Computed values

| Formula | System | Functional | Result |
|---|---|---|---|
| P42/nmc-phase ZrO2 whose cation sites are 18.8% Bi and whose O sites are 4.69% vacant, the vacancies compensating the dopant | stress-free, one quasi-random Zr26Bi6O61 cell | r2SCAN+rVV10 | effective coordination number of bismuth 5.8; mean bond length around Bi 2.299 Å; effective coordination number of zirconium 6.6; mean bond length around Zr 2.154 Å; effective coordination number of oxygen 3.3; mean bond length around O 2.170 Å |
| nonpolar orthorhombic Pbcn polymorph of Hf0.5Zr0.5O2 at an Bi cation fraction of 12.5% and a compensating O-vacancy site fraction of 3.12% | stress-free, one quasi-random Hf14Zr14Bi4O62 cell | r2SCAN+rVV10 | effective coordination number of bismuth 5.2; mean bond length around Bi 2.271 Å; effective coordination number of hafnium 5.7; mean bond length around Hf 2.079 Å; effective coordination number of zirconium 5.6; mean bond length around Zr 2.092 Å |